Simulation summary

Formula & Theory & W_sep [J/m²] & Shortest distance across the interface [Å] & Contact potential difference Φ(Pt) − Φ(Nb2GaC) [eV] \\
\hline
Fm-3m Pt(111) on P63/mmc Nb2GaC(0001) & r²SCAN+rVV10 & 5.98 & 2.52 & 1.08 \\